With r2SCAN, we obtain for a neutral oxygen-site vacancy in W3Mg4TeO16 in P2 a ΔM_tot per vacancy of 0.00 μ_B.

With r2SCAN, we obtain for a neutral oxygen-site vacancy in Al10MgO16 in R3m a ΔM_tot per vacancy of 0.00 μ_B.